formula & system & method & remark & nuclear quadrupole coupling constant C_Q of ⁷¹Ga [MHz] & η (EFG) \\
\hline
InGaZnO4 (amorphous, low density, 5.53 g/cm³) & Ga atom (bonded to 4 O; to 5 O without the defect; 2.43 Å from the defect) at an O vacancy (charge +2; the missing O was bonded to 2 Ga and 2 Zn; nearest metals Zn at 2.1 Å, Ga at 2.3 Å, Ga at 2.4 Å, Zn at 2.4 Å and Ga at 2.9 Å) & r2SCAN & such values missed their lab check; a learned potential made the glass & 11.6 & 0.17 \\